Calculated properties

Q: What does HSE06 ΔSCF on r2SCAN+rVV10 geometries give for a surface O atom (bonded to 3 Hf, and to Zr of the adsorbate; 0.4 Å below the adsorbate-free surface's top heavy atom) beside intact adsorbed ZrCl4 on bare monoclinic HfO2(-111) (coverage 0.76 per nm²) (remark: its lab check passed, but had no case like this; partly dissociated, with a bond stretched by over 18%)?
A: The core-level O 1s binding energy (from the vacuum level of the adsorbate-free surface, calibrated to one measured line) is 535.70 eV and the core-level O 1s binding-energy shift (relative to the substrate's own line) is 0.22 eV.

Task: estimate the DFT-PBEsol result for P42/nmc-phase ZrO2 with 12.5% La and 6.25% Ce cation substitution, compensated by vacancies on 3.12% of the O sites (no applied stress, one SQS realization with cell contents Zr26La4Ce2O62) (remark: not checked against measurements; the tetragonal cell is distorted, and is tetragonal only on average).
Answer: mean optical permittivity 5.60

Q: What does DFT-r2SCAN give for an O atom (bonded to 4 Zn at 1.94 to 2.11 Å) in amorphous Ga-Zn oxide (Ga:Zn = 1:1) (defect-free, quenched sample 2) (remark: such values missed their lab check; a learned potential made the glass)?
A: The quadrupole coupling C_Q of ¹⁷O is -2.80 MHz and the field-gradient asymmetry η is 0.42.

Task: estimate the rev-vdW-DF2 result for O2 adsorbed on Rh(111) precovered with 11.9 O per nm² (1.01 nm² cell).
Answer: net Bader charge on the adsorbate -0.59 e, work function change on adsorption 0.01 eV and highest harmonic wavenumber of the adsorbate 830 cm-1

Task: estimate the r2SCAN+rVV10 result for P21/c HfO2 co-doped with 3.12% Gd on the cation sublattice and 1.56% F on the anion sublattice (no applied stress, one SQS realization with cell contents Hf31GdO63F) (remark: not checked against measurements).
Answer: energy relative to the polar Pca21 phase -39.6 meV per formula unit

Q: What does LAK on r2SCAN geometries give for ZnO (space group P63mc) doped with 1.2×10²¹ cm⁻³ Hf (2.78% of the Zn sublattice) (periodically doped with neutral impurities, r2SCAN cell parameters from before doping, excluding SOC) (remark: not checked against measurements)?
A: The band velocity relative to the undoped band's (corrected for the array's band folding, at the Fermi surface) is 0.99, the spectral weight kept by the unfolded band (at the Fermi surface) is 98 %, the share of the band on Hf (at the Fermi surface) is 1.3 % and the share of the band on the replaced atom before doping (at the Fermi surface) is 1.2 %.

Task: estimate the HSE06 on r2SCAN+rVV10 geometries result for oxygen-deficient Y-doped rutile TiO2 (2 Ti-site Y and 1 O vacancy in 8 f.u.) (lowest-energy arrangement considered, (101) film with in-plane lattice parameters fixed to those of MoO2, SG P1) (remark: not checked against measurements).
Answer: calculated band gap 4.2 eV

Task: estimate the DFT-HSE06 result for Hg on Si's site in alpha-quartz SiO2 (P3221) (net spin 0 μB at charge 0 and 1 μB at charge -1, in a metastable form at charge 0) (remark: a lower electronic state was found; such values missed their lab check).
Answer: relaxation energy (charge 0, from the geometry of charge -1) 1.05 eV, Huang Rhys factor (charge 0, from the geometry of charge -1) 57, effective phonon energy (charge 0, along the 0/-1 configuration coordinate) 13 meV, relaxation energy (charge -1, from the geometry of charge 0) 1.40 eV, Huang Rhys factor (charge -1, from the geometry of charge 0) 88 and effective phonon energy (charge -1, along the 0/-1 configuration coordinate) 13 meV

Task: estimate the DD-PBE0 on HSE06 geometries result for a nearest-neighbor Vac_{Si}–B_{Si} pair in zinc-blende SiGe (F-43m, #216) (an ordered alloy, charge -1, spin 1, about Cs symmetry, nucleus: Si with 4 Ge at 2.40 to 2.42 Å, 2.42 Å from the atom with the most spin, mean of 2 alike) (remark: the isotropic part lacks core polarization).
Answer: isotropic ²⁹Si hyperfine coupling a -12.6 MHz and axial ²⁹Si hyperfine coupling b (A∥ = a + 2b) -2.92 MHz

Q: What does r2SCAN on HSE06 geometries give for Si on In's site next to interstitial O in bixbyite In2O3 (Ia-3) (charge 0, spin 1/2, on the In site with 6 O at a mean 2.19 Å, about C1 symmetry, nucleus: O with 1 Si at 1.68 Å and 3 In at 2.15 to 2.36 Å, 4.56 Å from the atom with the most spin) (remark: this charge is never the stable one)?
A: The quadrupole coupling eQVzz/h of ¹⁷O is -2.08 MHz and the net spin on the atom (in its Voronoi cell) is 0.027 electrons.

Task: estimate the r2SCAN on r2SCAN+rVV10 geometries result for an O atom (in O4Ru; bonded to Ru, and to 3 Mo of the surface; one of 2 alike) of reacted RuO4 (split into O3Ru (on Mo) and O (on Mo)) on Mo(110) surface with a 1/2 ML (2×1) oxygen overlayer in threefold sites (0.89 nm⁻² coverage) (remark: other products may be lower).
Answer: Bader charge of O (ground state) -1.03 e, Bader charge of O (with the core hole, counting its charge) -0.74 e, adsorbate's gain of Bader electrons with the core hole (which overstates the charge transfer) 0.77 and range of the initial-state O 1s shifts over the like atoms (highest less lowest) 0.24 eV

Q: What does r2SCAN+rVV10 give for planar-constrained hexagonal h-Al0.67Sc0.33N with 4.17% of the cations replaced by Zn and 4.17% by Ti (no applied stress, one SQS realization with cell contents Al28Sc16Ti2Zn2N48) (remark: the same calculation in HSE06 missed its lab check)?
A: The calculated band gap (counting any defect levels) is 1.4 eV.